Computed values

Task: estimate the a learned potential (on structures that it relaxed and DFT didn't) result for rhombohedral indium sulfide (InS) [R3m, #160] (ion: In, by: interstitial, charge: 1, directions: 1).
Answer: migration barrier for interstitial In⁺ along the easiest path, by a learned potential 0.41 eV